the W adatom on bcc W(211), ideal cut
functional: RPBE
remark: not checked against measurements
energy of formation, E_f, measured from the bulk: 1.05 eV

MoH2(EtCp) adsorbed on Mo(110)
functional: r2SCAN+rVV10//rev-vdW-DF2
remark: the same calculation in rev-vdW-DF2 missed its lab check
E_form (ref. Mo(s), CH4(g), H2(g)): 4.83 eV

CH3CH2CH2CH2 adsorbed on Si-terminated hexagonal MoSi2(10-11)
functional: r2SCAN+rVV10//rev-vdW-DF2
remark: the same calculation in rev-vdW-DF2 missed its lab check
energy of formation from CH4(g) and H2(g): 1.89 eV

c-CH(SiCl)CHCHCHCH on NiSi(111) with mixed Ni/Si termination
functional: r2SCAN+rVV10//rev-vdW-DF2
remark: the same calculation in rev-vdW-DF2 missed its lab check
formation energy ΔEf with respect to gaseous HCl, SiH4, CH4 and H2: 3.68 eV